First-principles data

Formula, Symmetry, System, Functional, Remark, "d_min(Co–P), q = +1 [Å]", "Co displacement from the ideal lattice site, charge state +1 [Å]", "d_min(Co–P), q = 0 [Å]", "Co displacement from the ideal lattice site, charge state 0 [Å]", "d_min(Co–P), q = -1 [Å]", "Co displacement from the ideal lattice site, charge state -1 [Å]"
InAl3P4, P-43m, "Co on In's site, an ordered alloy", DD-RSH-CAM, this charge state isn't settled, 2.40, 0.01, 2.41, 0.01, 2.42, 0.00